DFT results

formula; symmetry; theory; shear modulus [GPa]; Young's modulus [GPa]
tetragonal Fe5Ge2B; No. 140; r²SCAN; 66; 170
HfCd; P-3m1; r²SCAN; 30; 81
cubic Ca3NTe; No. 221; r²SCAN; 40; 97
orthorhombic Be3TeSe2; No. 44; r2SCAN+rVV10; 52; 125
orthorhombic ZrVSi; No. 62; r²SCAN; 98; 241
orthorhombic Ba2Sr2Sn3O10; No. 64; r2SCAN+rVV10; 84; 211
MnCrN2; P4/mmm; r²SCAN; 160; 395
tetragonal LiBaTeF; No. 129; r2SCAN+rVV10; 23; 59